With HSE06, we obtain for a vacancy of O in monoclinic ZrO2 (P21/c) (charge -1, spin 1/2, on the O site with 4 Zr at a mean 2.21 Å, about C1 symmetry, nucleus: Zr with 6 O at 2.11 to 2.22 Å, 3.31 Å from the atom with the most spin) (remark: not checked against measurements) a ⁹¹Zr quadrupole coupling constant C_Q of -39.3 MHz and a η_Q of 0.50. With r2SCAN on r2SCAN+rVV10 geometries, we obtain for a C atom (in C2H6Ga; bonded to 3 H and Ga; one of 2 alike) of the adsorbed product of the step GaMe3 → GaMe2* + Me* on bare Ru(0001) (coverage 0.99 per nm²) (remark: the product may have lower forms) an initial-state Bader charge of C (no core hole) of -0.42 e, a q_Bader(C) with the core hole (hole charge included) of -1.20 e, an adsorbate's uptake of Bader electrons in response to core ionisation (overstates the charge transfer) of 0.61 and a difference between the highest and lowest initial-state C 1s shifts of like atoms of 0.06 eV. Calculations on an As–Ge defect pair (As_Si–Ge_Si) in α-quartz silica (No. 154) (charge +1, atom: Ge with 4 O at 1.72 to 1.80 Å, part of the defect) with HSE06 ΔSCF on r2SCAN geometries (remark: such values missed their lab check) yield a Ge 2p XPS chemical shift vs. Ge on the Si site (q = 0) of 1.18 eV. Calculations on a Ga atom (bonded to 4 O; 3.39 Å from the defect) at an O vacancy (charge +2; the missing O was bonded to 2 In and 1 Ga; nearest metals In at 2.4 Å, In at 2.5 Å, Ga at 3.0 Å, In at 3.2 Å and Ga at 3.4 Å) in amorphous In-Ga oxide (In:Ga = 3:1) with LAK on r2SCAN geometries (remark: such values missed their lab check; a learned potential made the glass) yield a ⁷¹Ga C_Q of -15.2 MHz. Calculations on Si on the N site in wurtzite gallium nitride (in its lowest form at each charge) with HSE06 (remark: not checked against measurements) yield a hydrostatic strain-induced shift in formation energy for charge state q = 0 at ΔV/V = -1.5% of 328 meV, a hydrostatic strain-induced shift in formation energy for charge state q = 0 at ΔV/V = +1.5% of -320 meV, a change in defect formation energy at -2% biaxial strain in the (001) plane for charge state 0 of 535 meV, a change in defect formation energy at +2% biaxial strain in the (001) plane for charge state 0 of -692 meV, a formation enthalpy change of the defect in charge state 0 with uniaxial loading along [100] to -1% strain, preferred orientation of 38 meV and a formation enthalpy change of the defect in charge state 0 with uniaxial loading along [100] to +1% strain, preferred orientation of -136 meV. With HSE06 + Boltzmann transport with a constant mean free path, we obtain for V2Al5Ge5 (No. 63) (r2SCAN structure, axes a < c < b) (remark: the same calculation in r2SCAN missed its lab check; the mean Hall coefficient's sign depends on the scattering that is assumed) an apparent carrier concentration from the magnitude of the mean Hall coefficient at 295 K of 2.46 ×10²² cm⁻³ and a Hall mobility per nm of mean free path at 295 K of 0.785 cm²/(V s). With harmonic transition-state theory on RPBE//rev-vdW-DF2, we obtain for SiFCH3* dissociation to CH3* + SiF* over the Ru/Si-terminated CsCl-type RuSi(110) slab a log10(k_1/s⁻¹), forward step, T = 200 °C of -0.2, a log10(k_1/s⁻¹), forward step, T = 300 °C of 2.1, a log10(k_1/s⁻¹), forward step, T = 400 °C of 3.6 and a log10(k_rev/s⁻¹) at 300 °C, per site at unit coverages of 9.0. With binary-encounter-Bethe (BEB) theory on Hartree-Fock orbitals with an ωB97M-V threshold, we obtain for gaseous Ru(MeCp)(NH2) (name: amido(methylcyclopentadienyl)ruthenium) (remark: not checked against measurements; Hartree-Fock's electronic state may differ from DFT's) a total electron ionization cross section at 8 eV of 0.231 Å², a total electron ionization cross section at 10 eV of 0.884 Å², a total electron ionization cross section at 12 eV of 2.24 Å², a total electron ionization cross section at 15 eV of 4.44 Å², a total electron ionization cross section at 20 eV of 8.90 Å² and a total electron ionization cross section at 30 eV of 15.4 Å².